Calculated properties

formula, space group, method, formation energy [eV per atom]
Ta2CuB2, Immm, r²SCAN, -0.57